Q: What does rev-vdW-DF2 give for the surface reaction SiHCl3* → SiCl3* + H* over Si-terminated CoSi2(111) with a preadsorbed cyclopentadienyl density of 4.0 per nm² (1.49 nm² of surface per periodic cell) (remark: the layer has a lower arrangement that the search missed; the barrier may be too low, as DFT didn't follow the whole path)?
A: The TS Si···H distance (bond cleavage) is 2.15 Å, the magnitude of the imaginary frequency at the transition state in the rigid-slab approximation is 544 1/cm, the net atomic Bader charges summed over the adsorbate in the transition state is -0.66 e and the ZPE difference between transition state and initial state is -0.16 eV.

Task: estimate the rev-vdW-DF2 result for the reaction SiH3* → SiH2* + H* on Ru/Si-terminated CsCl-type RuSi(110) precovered with 14.4 Si per nm² (0.97 nm² cell) (remark: the barrier may be too high, as the path starts above the reactants' lowest state).
Answer: TS Si···H distance (bond cleavage) 1.79 Å, magnitude of the imaginary frequency at the transition state in the rigid-slab approximation 204 1/cm, net atomic Bader charges summed over the adsorbate in the transition state -0.32 e and ZPE difference between transition state and initial state -0.07 eV